When Be migration by the interstitial mechanism in Hf in P63/mmc is calculated with PBEsol on r2SCAN geometries (remark: not checked against measurements), the transition-state solution energy of Be, highest saddle, vs. elemental bulk Be is 2.67 eV.
We ran RPBE//rev-vdW-DF2 on CH3CH2CH2N(CH3)CH3 adsorbed on Al/Cu-terminated θ-CuAl2(101) (remark: the same calculation in rev-vdW-DF2 missed its lab check) and found that its adsorption energy (negative values indicate binding) is -0.11 eV and its formation energy (gas-phase references: CH4, NH3, H2) is 4.64 eV.
We ran r2SCAN+rVV10 on the band of the bend of H bonded to two Si (one mode per cell) at the reacting site after the step SiH2Cl* → SiH* + HCl(g) (at two bonded surface atoms (Si-SiH2Cl and Si-H)) on otherwise H-saturated Si(110) surface (1.3 nm² cell) (remark: not checked against measurements; the product may have lower forms) and found that its infrared band strength per cell for out-of-plane polarisation is 2.0 km/mol.
We ran HSE06 on r2SCAN+rVV10 geometries on polar Pca2₁ HfO2 with cation-site fractions of 6.25% La and 6.25% P (stress-free, one quasi-random Hf28La2P2O64 cell, uniform polarization reversal through the tetragonal structure) (remark: not checked against measurements; the polar phase is strongly distorted; the tetragonal structure is no minimum here, so the path may pass by others) and found that its energy barrier for polarization reversal is 48.8 meV per formula unit.
We ran rev-vdW-DF2 on the band of the O-H stretch of weakly hydrogen-bonded OH bonded to Si (one mode per cell) at the reacting site after the step O-H* + O-Si(nPr)Cl2* → (O)2Si(nPr)Cl* + HCl (earlier: Si(nPr)Cl3 binds at O-H and loses Cl as HCl) on amorphous SiO2 with 4.1 OH/nm² (1.5 nm² cell) (remark: one small patch, and a learned potential made the glass; the product may have lower forms) and found that its mean bond distance of the stretching bonds is 0.974 Å.
We ran PBEsol on HSE06 geometries on the point defect S_{C} in 4H-SiC in P63mc, hexagonal (4H polytype, charge +1, spin 1/2, on the hexagonal site of C, about Cs symmetry, nucleus: Si with 4 C at 1.88 to 1.89 Å, 2.71 Å from the atom with the most spin, mean of 2 alike) (remark: rough, as it's sensitive to the k-mesh; the isotropic part lacks core polarization) and found that its isotropic hyperfine constant a(²⁹Si) is -20.6 MHz and its anisotropic ²⁹Si hyperfine constant b (A∥ = a + 2b) is -1.42 MHz.
We ran PBE0-D3(BJ)//ωB97X-D3(BJ) on the gas-phase ligand exchange Ir(EtCp)(CO)2 + Al(CH3)3 → Ir(CH3)(CO)2 + Al(EtCp)(CH3)2 (remark: not checked against measurements) and found that its reaction enthalpy ΔHr (298 K) is 165.1 kJ mol⁻¹.
When C on As's site next to C on As's site in cubic BAs in F-43m (charge 0, Cs symmetry, atom: the defect's C with the shorter distance to its nearest B, with 4 B as neighbours) is calculated with r²SCAN (remark: the structure may be metastable in r2SCAN; a nearby empty level may soften the modes too much; further local modes may be missing), the largest wavenumber from the one-atom partial Hessian (rest of the lattice frozen) is 769 cm⁻¹, the Einstein wavenumber along the intermediate principal axis (all other atoms fixed) is 639 cm⁻¹ and the ν̃_E (softest axis, all other atoms fixed) is 509 cm⁻¹.
We ran HSE06 on the point defect La_{Zr} in ZrSiO4 in I41/amd, tetragonal (charge +1, spin 1, about C1 symmetry, nucleus: Si with 4 O at 1.60 to 1.65 Å, 1.65 Å from the atom with the most spin) (remark: the defect's images may have set the spin's place; the isotropic part lacks core polarization) and found that its isotropic hyperfine constant a(²⁹Si) is 12.4 MHz and its anisotropic ²⁹Si hyperfine constant b (A∥ = a + 2b) is -0.55 MHz.
When the reaction Si-O + HF → Si-F + H-O of one molecule with one Si-O bond in amorphous-phase CaMgSi2O6 (at one 1.6 Å bond picked for a low transition state, with the attacked Si bonded to 4 O, and the leaving O to 1 Si and 2 Ca at angles of 94° and 134° to the bond) is calculated with transition-state theory on r2SCAN+rVV10 (remark: not checked against measurements; a learned potential made the glass; other bonds change too; includes the molecule's move from another atom, where it may react more easily; rough, as the saddle's unstable mode wasn't resolved; the attacked bond doesn't fully break; no tunnelling or back reaction), the log10 of the pre-exponential factor in s⁻¹ at 25 °C, including the zero-point contribution is 11.9, the log10 of the pre-exponential factor in s⁻¹ at 400 °C, including the zero-point contribution is 12.5 and the log10 of the pre-exponential factor in s⁻¹ at 900 °C, including the zero-point contribution is 12.7.
When the gas-phase protolysis Mo(OH)2F4 + H2O → Mo(OH)3F3 + HF is calculated with PW6B95-D3(BJ)//ωB97X-D3(BJ) (remark: the same calculation in ωB97M-V missed its lab check on transition metals' reaction enthalpies), the reaction enthalpy ΔHr (298 K) is 16.9 kJ mol⁻¹.
We ran rev-vdW-DF2 on MoF2 on the Mo/Si-terminated (110) surface of tetragonal MoSi2 (remark: this method missed its lab check) and found that its formation energy referenced to solid Mo and gas-phase HF and H2 is -1.33 eV.
When Si_{Al}-Ca_{Al} in sapphire (Al2O3) (charge +1, spin 1/2, about C1 symmetry, nucleus: Si with 6 O at 1.80 to 1.84 Å, part of the defect, 5.28 Å from the atom with the most spin) is calculated with DD-PBE0 on HSE06 geometries (remark: the isotropic part lacks core polarization), the isotropic hyperfine constant a(²⁹Si) is 0.17 MHz and the anisotropic ²⁹Si hyperfine constant b (A∥ = a + 2b) is -0.14 MHz.
When one Ne atom in amorphous-phase MgAl2O4 (at one cell's lowest site, centred 2.33 Å from the nearest atom of the undisturbed glass, closest contact Ne to O 2.49 Å) is calculated with rev-vdW-DF2 on r2SCAN+rVV10 geometries (remark: not checked against measurements; a learned potential made the glass), the incorporation energy E_inc (free-gas reference, negative means bound) is 0.66 eV.
When Va_{Sc}-Mg_{Sc} in cubic Sc2O3 in Ia-3, cubic (in the lowest form on its migration path) is calculated with PBEsol (remark: the pair may not be bound; a rival form or path lies close; not checked against measurements), the lowest of the three principal elastic dipole components, charge -4, Fermi level pinned to the VBM (positive = lattice dilation) is 9.8 eV, the second-largest principal value of the elastic dipole tensor Pij at q = -4 with the Fermi level at the valence band edge (positive sign for expansion) is 10.7 eV and the largest principal elastic dipole component, q = -4, Fermi level referenced to and set at the VBM (positive sign for lattice dilation) is 17.7 eV.
We ran HSE06 on a regular Si-Si bond with added F near the interface of SiO2 on Si0.5Ge0.5(001) strained to Si (1.6 Å into the Si0.5Ge0.5 from interface 1) (remark: one site in one model) and found that its net magnetic moment (spin only) in charge state +1 is 0.00 μB, its shortest interatomic distance from the F atom to a bonded neighbour, Si, charge state +1 is 1.788 Å and its intrinsic atomic orbital (IAO) partial charge of F in charge state +1 is -0.47 e.
When the band of the C-H stretch of CH3 bonded to N (the lower in wavenumber of 2 such; 2 modes per cell) at the reacting site before the step SiMe3* → SiMe2* + Me* (earlier: SiMe3(NMe2) dissociates at its bond to NMe2) on Ru(0001) (clean) (1.0 nm² cell) is calculated with rev-vdW-DF2 (remark: not checked against measurements), the infrared band strength per cell for out-of-plane polarisation is 4.5 km/mol.
We ran r²SCAN on rhenium solute at the Σ9 (114)[1-10] coincidence-site-lattice symmetric tilt boundary in bcc tungsten (substituting for W 1.3 Å from the boundary plane, one solute atom per 0.85 nm²) (remark: this method missed its lab check) and found that its ΔE_seg (bulk W substitutional reference, negative = exothermic segregation) is -0.54 eV.
We ran r²SCAN on an added Be atom in a-TaB2 (relaxed from the largest voids, mean over sites) (remark: a learned potential made the glass) and found that its magnetic moment of Be at its equilibrium site is 0 μB and its relaxed NN distance around Be is 1.91 Å.
When a surface O atom (bonded to Ti, and to Ti of the adsorbate; 0.1 Å below the adsorbate-free surface's top heavy atom) beside the adsorbed product of the step O-TiI3* + H2O → O-TiI2(OH)* + HI (earlier: TiI4 binds at O-H and loses I as HI) on hydroxylated anatase TiO2(001), with 4.7 terminal OH per nm² (coverage 0.78 per nm²) is calculated with r2SCAN on r2SCAN+rVV10 geometries (remark: the real surface's full reconstruction is left out; the product may have lower forms), the ground-state Bader charge of O is -1.07 e and the final-state Bader charge of O, including the core-hole charge is -0.69 e.
We ran HSE06 ΔSCF on r2SCAN+rVV10 geometries on an O atom (in O2; bonded to O, and to Ga of the surface; accepting an H bond from N) of reacted O3 (split into H2NO (with NH2 from the slab, with no bond to the surface) and O2 (on Ga)) on GaN(10-10) with one NH2 on each surface Ga atom and one H on each surface N atom (coverage 1.01 per nm²) (remark: its lab check passed, but had no case like this; other products may be lower) and found that its O 1s core-level binding energy (CLBE, from the surface's pre-adsorption vacuum level, aligned to one measured peak) is 536.10 eV.
We ran PBEsol on KTaO3 in Pm-3m, cubic (cubic perovskite structure, in tension along [100], other stresses relaxed) (remark: past the first instability in r2SCAN) and found that its true stress at 15% tensile strain is 30.7 GPa, its true stress at 17.5% tensile strain is 31.9 GPa, its true stress at 20% tensile strain is 32.4 GPa, its true stress at 22.5% tensile strain is 32.5 GPa, its true stress at 25% tensile strain is 32.2 GPa and its true stress at 27.5% tensile strain is 31.6 GPa.
We ran r2SCAN on r2SCAN+rVV10 geometries on one HF molecule in amorphous GeSe2 (at one cell's lowest site, centred 3.02 Å from the nearest atom of the undisturbed glass, closest contact H to Se 2.25 Å) (remark: not checked against measurements; a learned potential made the glass) and found that its incorporation energy E_inc (free-gas reference, negative means bound) is -0.32 eV.
We ran rev-vdW-DF2//r2SCAN+rVV10 on the reaction Si2H6 → SiH3* + SiH3* (dissociative adsorption) on unpassivated Co(0001) surface (0.84 nm² cell) (remark: not checked against measurements) and found that its adsorption energy before reaction, E(adsorbed) − E(separated) is -3.45 eV and its product energy referenced to the separated reactants is -3.22 eV.
We ran HSE06 on the point defect B_{Si} in HfSiO4 in I41/amd, tetragonal (net spin 1 μB at charge 0 and 0 μB at charge -1) (remark: such values missed their lab check) and found that its ΔE_rel at q = 0, initial geometry q = -1 is 0.97 eV, its dimensionless Huang–Rhys coupling constant S for the defect relaxing in charge state 0 from its charge -1 geometry is 27, its effective phonon energy ħΩ in charge state 0, along the 0/-1 configuration coordinate is 28 meV, its ΔE_rel at q = -1, initial geometry q = 0 is 1.49 eV, its dimensionless Huang–Rhys coupling constant S for the defect relaxing in charge state -1 from its charge 0 geometry is 39 and its effective phonon energy ħΩ in charge state -1, along the 0/-1 configuration coordinate is 33 meV.
We ran r2SCAN on r2SCAN+rVV10 geometries on a B atom (bonded to 3 F, and to O of the surface) of intact adsorbed BF3 on a-HfO2 (6.7 F/nm²) (coverage 0.84 per nm²) (remark: one small patch, and a learned potential made the glass; the surface is metastable, as it has a lower form) and found that its ground-state Bader charge of B is 2.45 e, its final-state Bader charge of B, including the core-hole charge is 2.29 e and its increase in the adsorbate's Bader electron population with the core hole (an overestimate of the charge transfer) is 0.48.
When SiCl3* on Si-terminated NbSi2(10-12) precovered with 3.9 Si*/nm² (1.53 nm² cell) is calculated with rev-vdW-DF2 (remark: the surface itself rearranges; the search may have missed a lower arrangement of the layer), the shortest bond between an Si atom of the adsorbate and an Si atom of the surface is 2.33 Å and the length of the longest Cl-Si bond within the adsorbed species is 2.07 Å.
When an N atom (bonded to 6 Ti at 2.08 to 2.30 Å; 2.9 Å from the defect's centre; 2.1 Å into the electrode from the electrode's outer plane) at an N vacancy (in the electrode's outer plane) in a stack of TiN(001)/a-Ta2O5/TiN(001) MIM structure with 5.2 added oxygen atoms per nm² is calculated with LAK ΔSCF on r2SCAN geometries (remark: atoms' shifts narrowly missed their lab check; one small model of the interface), the change in the same atom's N 1s binding energy on introducing the defect is 0.22 eV.
We ran r2SCAN on r2SCAN+rVV10 geometries on an F atom (in C4F6; bonded to C; F-C 1.31 Å; one of 3 alike) of reacted hexafluorobutadiene (inserted into a surface Ge-Si bond) on OH/H-terminated Si0.5Ge0.5(100) (OH on Si and H on Ge of each dimer, alternating sides along the row) (coverage 0.82 per nm²) (remark: one random arrangement of the alloy; other products may be lower) and found that its ground-state Bader charge of F is -0.65 e and its spread of the F 1s initial-state shifts across like atoms (highest minus lowest) is 0.47 eV.
We ran HSE06 on r2SCAN geometries on an O atom (bonded to 2 In and 1 Zn; 3.30 Å from the defect) at an O vacancy holding two H (charge 0; as two H on metals; the missing O was bonded to 1 In, 1 Ga and 1 Zn; nearest metals Ga at 1.7 Å, Zn at 2.1 Å, In at 2.2 Å, Zn at 3.4 Å and Ga at 3.5 Å) in amorphous 2:1:2 indium-gallium-zinc oxide (remark: such values missed their lab check; a learned potential made the glass) and found that its ¹⁷O quadrupolar coupling constant C_Q is 3.07 MHz.
When an O atom (bonded to 5 Zn; 3.06 Å from the defect) at interstitial H (charge -1; as H on metal; nearest metals Zn at 1.7 Å, Zn at 1.7 Å, Zn at 2.6 Å, Zn at 2.7 Å and Zn at 2.9 Å) in a-In-Zn-O (cation ratio In:Zn = 1:2) is calculated with r²SCAN (remark: such values missed their lab check; a learned potential made the glass; usually not the lowest form at this charge; includes a lasting rearrangement of the glass), the ¹⁷O quadrupolar coupling constant C_Q is 1.96 MHz and the asymmetry parameter η of the electric field gradient tensor is 0.23.
We ran BEEF-vdW on rev-vdW-DF2 geometries on an ordered monolayer of the thiol C4H10S (R-SH → RS* + H*, R = butyl, H* on a surface anion) on (001) face of bare monoclinic ZrO2 (remark: this kind of calculation missed its lab check) and found that its coverage Γ with the lowest energy per adsorbed molecule (2.48 or 3.73) is 2.48 molecules/nm².